| Crystal | Case | Theory | Remark | Core-level Zn 2p3/2 binding-energy shift (relative to the substrate's own line) [eV] | Initial-state part of the Zn 2p3/2 shift (relative to the substrate's own line) [eV] | Final-state (screening) part of the Zn 2p3/2 shift (relative to the substrate's own line) [eV] |
|---|---|---|---|---|---|---|
| fluorinated wurtzite ZnO(10-10), with 11.9 F per nm² | surface Zn atom (bonded to 2 F and 2 O, and to F of the adsorbate; 1.3 Å below the adsorbate-free surface's top heavy atom) beside reacted XeF2 (split into FXe (on O) and F (on Zn)), coverage 0.75 per nm² | r2SCAN ΔSCF on r2SCAN+rVV10 geometries | its lab check passed, but had no case like this; the surface is metastable, as it has a lower form; other products may be lower | 0.68 | -0.13 | 0.81 |